Compound; Symmetry; Case; Functional; Remark; Result
Ti(NH3)Br4* → Ti(HBr)(NH2)Br3* on N/Ti-terminated TiN(100); -; -; harmonic transition-state theory on rev-vdW-DF2; "this method missed its lab check on barriers; a bond is so stretched that an adsorbate may be little more than its pieces; further bonds break past the saddle"; log10(k_−1/s⁻¹), reverse step, T = 300 °C 10.5
reaction of HF with Ge(OH)2(SiH3)2 in water to give GeF(OH)2(SiH3) and SiH4; -; in pure water, 1 M undissociated molecules, continuum solvation only; LC-ωPBE-D3(BJ)/SMD//B3LYP-D4; "checked against only a few measurements; the continuum hydrates HF too weakly"; reaction free energy at 25 °C -64.5 kJ/mol
cubic GaAs; No. 216; N_As at the (111) intrinsic stacking fault, charge q = 0, vs. the same site in the bulk crystal; HSE06 on r2SCAN geometries (VASP); not checked against measurements; "site energy at 0.4 Å from the fault center toward the anion face (hexagonal stacking) 0.018 eV; site energy ΔE in a hexagonal (h) stacking environment, 2.9 Å from the centre of the planar defect towards the cation-terminated face 0.016 eV; relative energy of the site in a cubic-stacked layer 3.7 Å from the fault centre towards the anion-terminated face 0.009 eV"
a-In-Ga-O (cation ratio In:Ga = 2:1); -; O atom (bonded to 1 In and 2 Ga at 1.83 to 2.13 Å), defect-free, melt-quenched sample 1; r2SCAN with semicore states; "such values missed their lab check; a learned potential made the glass"; C_Q(¹⁷O) 5.82 MHz
gas-phase dissociative ionization e⁻ + MoCl3(NEtMe) → MoCl3⁺ + NEtMe + 2 e⁻; -; -; B2GP-PLYP-D3(BJ)//ωB97X-D3(BJ); not checked against measurements; thermodynamic threshold energy at 0 K 11.98 eV
amorphous Al2O3 with 7.2 OH per nm²; -; "reaction MoCl5 → MoCl4* + Cl* at a full inhibitor layer of butylsilane (bound by SiH3(nBu) + H* → SiC4H11* + H2; 2.7 per nm²), 1.11 nm² cell"; optB88-vdW//r2SCAN+rVV10; "not checked against measurements; an unconfirmed saddle; one patch of a glass that a learned potential made; the slab has a lower form"; "transition-state level, with the zero of energy at the separated reactants -0.20 eV; transition-state energy relative to the adsorbed state 0.95 eV; inhibitor-induced shift in transition-state energy (inhibited minus uninhibited surface, each at its best site) 1.38 eV"
wurtzite AlN with Gd on 8.33% of the cation sites; -; (0001) film at +3% biaxial strain, one quasi-random Al44Gd4N48 cell; r²SCAN; the same calculation in r2SCAN+rVV10 missed its lab check; "ε∞ (E ⊥ c) 4.58; ε_∞,∥ 4.70"
Si; -; (As_Si + B_Si) complex, charge 0, atom: As with 1 B at 2.19 Å and 3 Si at 2.44 Å, part of the defect; PBEsol ΔSCF on r2SCAN geometries; "such values missed their lab check; one k-point can split like atoms by about 0.3 eV"; As 3d BE shift referenced to the arsenic-on-silicon defect with charge +1 -0.34 eV
gaseous trifluoroacetylacetone (enol) (Htfac); -; "O atom (bonded to C; accepting an H bond from O), molecule in vacuo"; PBEsol ΔSCF on r2SCAN+rVV10 geometries; -; "O 1s ionization potential (IP, relative to vacuum, aligned to one experimental line) 538.11 eV; O 1s binding energy shift relative to O bonded to 2 H in gas-phase H2O -1.79 eV"
CH2NH2_ad → CH2NH_ad + H_ad on the (010) facet of ScSi terminated by both Sc and Si (axis lengths c < a < b); -; -; rev-vdW-DF2; -; "length of the breaking N-H bond in the transition state 1.58 angstrom; magnitude of the imaginary frequency at the transition state in the rigid-slab approximation 1067 cm⁻¹; net Bader charge on the adsorbate in the activated complex -1.10 e; change in forward activation energy on including zero-point energy -0.23 eV"
amorphous indium gallium zinc oxide with an atomic ratio of In:Ga:Zn = 1:3:6; -; "O atom (bonded to 2 In and 1 Zn; to 1 In, 1 Ga and 2 Zn without the defect; 2.15 Å from the defect) at an O vacancy holding one H (charge +1; as H on metal; the missing O was bonded to 2 In, 1 Ga and 1 Zn; nearest metals In at 1.8 Å, Zn at 2.2 Å, Ga at 2.2 Å, In at 2.5 Å and Zn at 3.4 Å)"; r²SCAN; "not checked against measurements; a learned potential made the glass; includes a lasting rearrangement of the glass; without the cell's charged background, about 0.2 eV higher per unit of positive charge; with the core hole its sign may differ"; "O 1s binding energy shift without final-state effects, relative to the O average in the defect-free film -0.26 eV; initial-state oxygen 1s core-electron binding energy minus that of the same atom without the defect 0.11 eV"
gaseous VO2Cl; -; name: chlorodioxovanadium; CCSD(T)//ωB97X-D3(BJ); "not checked against measurements; a large triples correction"; "E(neutral) − E(anion) with both at the neutral equilibrium geometry 2.41 eV; anion VDE 2.95 eV"
CH3CH(CH3)NCHCNC(CH2)CH3(ads) → CH3CH(CH2)NCHCNC(CH2)CH3(ads) + H(ads) on Ni-terminated δ-Ni2Si(100) (axes b < a < c); -; -; r2SCAN+rVV10//rev-vdW-DF2; not checked against measurements; surface reaction energy ΔE, each adsorbate in its own cell 0.38 eV
dissociation of adsorbed Al(CH3)Br into adsorbed Al(CH3) and Br on Mo(111); -; -; harmonic transition-state theory on rev-vdW-DF2; this method missed its lab check on barriers; "log10 of the forward rate coefficient in s⁻¹ at 200 °C 11.0; log10 of the forward rate coefficient in s⁻¹ at 300 °C 11.2; log10 of the forward rate coefficient in s⁻¹ at 400 °C 11.4; lg(k_rev/s⁻¹) at 300 °C, site-normalised, unit coverages 7.6"
a-InGaZnO4 (low density, 5.53 g/cc); -; Zn atom (bonded to 4 O at 1.92 to 2.07 Å), defect-free, melt-quenched sample 7; r2SCAN with semicore states; "such values missed their lab check; a learned potential made the glass"; electric quadrupole interaction constant C_Q(⁶⁷Zn) 20.4 MHz
isolated system of one neutral xenon atom and one neutral lead atom; -; zero of energy at infinitely separated atoms, lowest electronic state obtained; scalar-relativistic r2SCAN; not checked against measurements; "potential energy of interaction with the atoms 0.4 Å apart 9333.5 eV; potential energy of interaction with the atoms 0.45 Å apart 6570.2 eV; potential energy of interaction with the atoms 0.5 Å apart 4787.3 eV; potential energy of interaction with the atoms 0.6 Å apart 2690.5 eV; potential energy of interaction with the atoms 0.7 Å apart 1574.2 eV; potential energy of interaction with the atoms 0.8 Å apart 969.9 eV"